Calculated properties

With HSE06 hybrid DFT, we obtain for OsAsTe (#216) a calculated direct band gap of 0.97 eV. With DFT (PBE), we obtain for CsNaFe2O4 (P21) a mass density of 4.04 g/cm³, an E_hull (compound itself excluded from the hull) of 29 meV atom⁻¹ and a cohesive energy (E_coh) of 4.49 eV atom⁻¹.